Calculated properties

[r²SCAN+rVV10] C10H14N4S2 (P2_1/c, no. 14): hull distance = 176 meV/atom, atomization energy per atom = 4.57 eV atom⁻¹, volumetric mass density = 1.46 g/cm³
[DFT (r2SCAN)] TaK2Te3O12 (R-3m, no. 166): R(450 nm) = 8 %, R(550 nm) = 7 %, R(633 nm) = 5 %, R(650 nm) = 5 %